Simulation summary

rhombohedral SnPd2Ca (R-3m) by DFT-PBEsol → minimum optical phonon frequency ω_min at the Γ point (imaginary modes negative) 75.06 cm^-1